amorphous InGaZnO4 (cooled at 270 K/ps), O atom (bonded to 1 In, 2 Ga and 2 Zn; 3.69 Å from the defect) at an O vacancy (charge +2; the missing O was bonded to 1 In and 2 Zn; nearest metals Zn at 1.9 Å, Zn at 2.3 Å, In at 2.4 Å, Zn at 3.3 Å and In at 3.3 Å); HSE06 on r2SCAN geometries (remark: such values missed their lab check; a learned potential made the glass); ¹⁷O C_Q: 3.02 MHz